[HISS] near-interface Si dangling bond (back bonds: 2 Si, 1 O) in a HfO2/SiO2/Si(001) stack, 0.5 Å into the Si from interface 4, the lower (001) face of Si against SiO2, total charge 0, reaction: Si-H + HF → Si-F + H2 (remark: one path at one site in one model; not checked against measurements): reaction energy from separated reactants to separated products = -1.22 eV
[LC-ωPBE] •Si≡Si_2Ge defect in the near-interface region of nitrided SiO2 on Si-lattice-matched strained Si0.75Ge0.25(110), 0.6 Å into the Si0.75Ge0.25 from interface 1, total charge 0, reaction: Si• + H2 → Si-H + H (remark: one path at one site in one model; an end point may not be fully relaxed; the same calculation in HSE06 missed its lab check): reaction energy from separated reactants to separated products = 0.96 eV